[PBEsol] wurtzite Ga₀.₇₅Sc₀.₂₅N containing 8.33 at.% indium relative to total cations, no applied stress, one SQS realization with cell contents Ga₃₂Sc₁₂In₄N₄₈ (remark: not checked against measurements): electromechanical coupling kt² = 7.0 %
[r2SCAN+rVV10] GaN (wurtzite), Sc content 33.3% of all cation sites, Sc in alternate (0001) layers only, Ga₃₂Sc₁₆N₄₈ supercell, zero stress (remark: not checked against measurements): electromechanical coupling kt² = 5.7 %
[r2SCAN] wurtzite-structure Al₀.₇₅Sc₀.₂₅N containing 8.33 at.% magnesium and 8.33 at.% titanium relative to total cations, no applied stress, one SQS realization with cell contents Al₂₈Sc₁₂Ti₄Mg₄N₄₈ (remark: the same calculation in r2SCAN+rVV10 missed its lab check): electromechanical coupling kt² = 19.6 %
[HSE06] wurtzite AlN with Sr on 25% of the cation sites and Ti on 25% of the cation sites, stress-free, one quasi-random Al24Sr12Ti12N48 cell (remark: the same calculation in r2SCAN+rVV10 missed its lab check): electromechanical coupling kt² = 7.4 %
[PBEsol] wurtzite-structure Al₀.₇₅Sc₀.₂₅N containing 2.08 at.% zinc and 2.08 at.% hafnium relative to total cations, no applied stress, one SQS realization with cell contents Al₃₄Sc₁₂HfZnN₄₈ (remark: the same calculation in r2SCAN+rVV10 missed its lab check): electromechanical coupling kt² = 17.7 %
[r2SCAN] wurtzite AlN containing 27.1 at.% scandium relative to total cations, (0001) film, -1% biaxial strain, one Al₃₅Sc₁₃N₄₈ SQS (remark: the same calculation in r2SCAN+rVV10 missed its lab check): electromechanical coupling kt² = 11.1 %
[PBEsol] wurtzite-structure GaN containing 12.5 at.% zinc and 12.5 at.% zirconium relative to total cations, no applied stress, one SQS realization with cell contents Ga₃₆Zn₆Zr₆N₄₈ (remark: not checked against measurements): electromechanical coupling kt² = 7.3 %
[LDA] wurtzite Ga0.75Sc0.25N with Y on 16.7% of the cation sites, stress-free, one quasi-random Ga28Sc12Y8N48 cell (remark: not checked against measurements): electromechanical coupling kt² = 18.8 %
[PBEsol] wurtzite AlN containing 16.7 at.% scandium relative to total cations, no applied stress, one SQS realization with cell contents Al₄₀Sc₈N₄₈ (remark: the same calculation in r2SCAN+rVV10 missed its lab check): electromechanical coupling kt² = 13.8 %
[LDA] wurtzite ZnO containing 8.33 at.% calcium relative to total cations, (0001) film, -3% biaxial strain, one Zn₄₄Ca₄O₄₈ SQS (remark: not checked against measurements): electromechanical coupling kt² = 4.3 %
[r2SCAN] ZnS in the wurtzite structure, relaxed lattice, no epitaxial constraint (remark: not checked against measurements): electromechanical coupling kt² = 0.2 %
[r2SCAN] wurtzite AlN with Sc on 37.5% of the cation sites, stress-free, one quasi-random Al30Sc18N48 cell (remark: the same calculation in r2SCAN+rVV10 missed its lab check): electromechanical coupling kt² = 21.0 %
[r2SCAN+rVV10] wurtzite Al₀.₇₅Sc₀.₂₅N containing 8.33 at.% yttrium relative to total cations, (0001) film, -3% biaxial strain, one Al₃₂Sc₁₂Y₄N₄₈ SQS (remark: this method missed its lab check): electromechanical coupling kt² = 8.2 %
[PBEsol] wurtzite-structure GaN containing 16.7 at.% magnesium and 16.7 at.% hafnium relative to total cations, (0001) film, +2% biaxial strain, one Ga₃₂Mg₈Hf₈N₄₈ SQS (remark: not checked against measurements): electromechanical coupling kt² = 17.5 %
[HSE06] wurtzite Al₀.₈₃Sc₀.₁₇N containing 8.33 at.% indium relative to total cations, no applied stress, one SQS realization with cell contents Al₃₆Sc₈In₄N₄₈ (remark: the same calculation in r2SCAN+rVV10 missed its lab check): electromechanical coupling kt² = 11.0 %
[PBEsol] wurtzite GaN containing 16.7 at.% scandium relative to total cations, (0001) film, -3% biaxial strain, one Ga₄₀Sc₈N₄₈ SQS (remark: not checked against measurements): electromechanical coupling kt² = 0.7 %